{"compound": "clean TiN(100)", "system": "Cl atom (bonded to Ge, and to Ti of the surface; one of 4 alike) of intact adsorbed GeCl4, surface coverage 0.86 nm⁻²", "method": "r²SCAN+rVV10", "remark": "partly dissociated, with a bond stretched by over 18%", "bond distance R(Cl–Ge) [angstrom]": 2.50, "length of the Cl-Ti bond to the substrate [angstrom]": 2.50, "height z (z = 0 at the top heavy atom of the adsorbate-free surface) [angstrom]": 2.5}